DFT results

* tetragonal ordered Sn$_{0.5}$Si$_{0.5}$O$_2$ (space group I$\bar{4}$): DFT-r2SCAN volume 17.9 Å³ per atom